Calculated properties

Si₂P₂O (Cmc2₁, orthorhombic)
functional: PBEsol
hole conductivity effective mass (directional harmonic mean): 0.850 m₀

RbLaO2 (R-3m), (11-20) surface, 5.6 Å film
functional: PBE
average nearest-neighbor distance ⟨dNN⟩: 2.477 angstrom
slab thickness d between the centres of the outermost atoms: 4.000 angstrom
shortest nearest-neighbor distance: 2.252 angstrom

Ta₃Nb₂ intermetallic (C2/m, monoclinic)
functional: PBE
remark: doubtful: it includes the strain energy of another functional's geometry
ΔEf: 0.04 eV/atom

NiO (Fm-3m), neutral Ni vacancy, 32-atom cell
functional: PBEsol
DOS spin polarization near EF: -15.42 %

MgCdSSe (R3m), Br substituting for Se, 14.3% Br
functional: PBEsol
a-axis lattice constant: 4.195 angstrom
lattice constant c: 20.34 angstrom
mean dopant–neighbour distance over the 4 closest atoms: 2.804 angstrom
ΔV_atom/V_atom: 2.277 %

CrTaN2 (Cm), (010) surface, 4.1 Å film
functional: PBEsol
remark: not the ground state
calculated band gap: 0.00 eV

Ti₂CuAl intermetallic (P4/mmm, tetragonal)
functional: PBEsol
average DOS within approximately ±0.4 eV of the Fermi level: 1.010 states/eV per atom

Ge3Si3N8 (Imm2)
functional: revTPSS
remark: doubtful: it includes the strain energy of another functional's geometry
ΔEf: -0.50 eV/atom

hafnium zirconium oxide (Hf₃ZrO₈) (Amm2, orthorhombic), neutral Hf vacancy defect (VHf) (site 1 of 2), supercell size: 24 atoms, reference: pure elements
functional: r2SCAN
remark: doubtful: it includes the strain energy of another functional's geometry
formation energy E_f: 17.02 eV

W₃S₅Se (Cm, monoclinic)
functional: PBE+D3(BJ)
a-axis lattice constant: 12.37 angstrom
unit-cell edge length b: 3.178 angstrom
lattice constant c: 9.561 angstrom

InGaAl2N4 (P-42m), Sn substituting for In, 1 in 4
functional: PBEsol
a-axis lattice constant: 4.575 angstrom
lattice constant c: 4.559 angstrom
mean dopant–neighbour distance over the 4 closest atoms: 2.078 angstrom
ΔV_atom/V_atom: 0.866 %

HfGa2-type TiAl₂, (001)-oriented surface, thickness t = 12.2 Å
functional: r2SCAN+rVV10
average DOS within approximately ±0.2 eV of the Fermi level: 0.454 states/eV per atom